First-principles data

a PtPdCu₂(110) slab [Fm3̄m] (8.4 Å film) was studied in DFT (r2SCAN), where its surface energy equals 1.7 J/m².
Within DFT (PBEsol), a TlHfSe₂Cl(010) slab [P2₁/m] (11.3 Å film) is found to have a surface energy of 0.3 J/m².
a CaMnAsH(100) slab [P4/nmm] (5.7 Å film) was studied in DFT-LDA (remark: doubtful: it includes the strain energy of another functional's geometry), where its surface energy equals 1.4 J/m².
an Y₄SnC₂Bi(112̄0) slab [P6̄m2] (9.0 Å film) was studied in HISS (remark: doubtful: it includes the strain energy of another functional's geometry), where its surface energy equals 1.2 J/m².
Within hybrid DFT (HSE06), a RuWO₅(100) slab [Pmma] (5.8 Å film) (remark: doubtful: it includes the strain energy of another functional's geometry) is found to have a surface energy of 1.1 J/m².
Within hybrid DFT (HSE06), a BaCuSbSe₃(010) slab [P2₁/m] (4.1 Å film) is found to have a surface energy of 0.3 J/m².
a MgLa₂(110) slab [P4/mmm] (5.3 Å film) was studied in hybrid DFT (HSE06) (remark: doubtful: it includes the strain energy of another functional's geometry), where its surface energy equals 0.8 J/m².
a V₂MnPd₆(001) slab [C2/m] (7.7 Å film) was studied in SevenNet-l3i5 (machine-learned potential), where its surface energy equals 1.4 J/m².
The (110) surface of Hf2ZrC3 [I4/mmm] (4.6 Å film) was studied in DFT (r2SCAN), where its surface energy equals 1.9 J/m².
a Cu₄ZrS₄(001) slab [I4̄2m] (21.4 Å film) was studied in MACE-MPA-0 (machine-learned potential), where its surface energy equals 0.3 J/m².
The (010) surface of Mg2CdZnS4 [Cm] (6.0 Å film) was studied in DFT (PBEsol), where its surface energy equals 0.5 J/m².
Within PBEsol+D3(BJ), an In₃Se₂S₂(001) slab [C2/m] (19.9 Å film) (remark: doubtful: it includes the strain energy of another functional's geometry) is found to have a surface energy of 0.5 J/m².
Within MS0, a Ni₂MnGa(100) slab [I4/mmm] (5.6 Å film) (remark: doubtful: it includes the strain energy of another functional's geometry) is found to have a surface energy of 2.0 J/m².
a Pd₅Ag₄(100) slab [I4/mmm] (16.8 Å film) was studied in PET-MAD-S 1.6 (machine-learned potential), where its surface energy equals 1.5 J/m².
a Nb₂RhAl₃(101̄0) slab [P6₃/mmc] (13.5 Å film) was studied in r2SCAN+SOC, where its surface energy equals 2.0 J/m².
Within LAK, the (001) surface of Pb3SeTe2 [Immm] (6.7 Å film) is found to have a surface energy of 0.5 J/m².
Within hybrid DFT (HSE06), a TiNb₂C₂(110) slab [C2/c] (17.8 Å film) (remark: doubtful: it includes the strain energy of another functional's geometry) is found to have a surface energy of 3.3 J/m².
Within DFT (r2SCAN), an Ir₂Pd₃(101̄1) slab [R3̄m] (9.4 Å film) is found to have a surface energy of 2.2 J/m².
The (11-20) surface of ScPt4Al3 [R-3m] (4.3 Å film) was studied in hybrid DFT (HSE06) (remark: doubtful: it includes the strain energy of another functional's geometry), where its surface energy equals 1.6 J/m².
The (010) surface of Ga3Al2N2P3 [Cm] (7.1 Å film) was studied in DFT (r2SCAN), where its surface energy equals 0.9 J/m².
Within N12, the (010) surface of La2GaAl5 [Amm2] (6.6 Å film) (remark: doubtful: it includes the strain energy of another functional's geometry) is found to have a surface energy of 1.4 J/m².
The (110) surface of FeCo2Ga [Fm-3m] (6.0 Å film) was studied in DFT (PBEsol), where its surface energy equals 2.4 J/m².
Within MACE-MPA-0 (machine-learned potential), a HfZrBi(110) slab [I4mm] (7.9 Å film) is found to have a surface energy of 1.1 J/m².
a cadmium fluoride(110) slab [P4₂/mnm] (7.2 Å film) was studied in BEEF-vdW (remark: doubtful: it includes the strain energy of another functional's geometry), where its surface energy equals 0.4 J/m².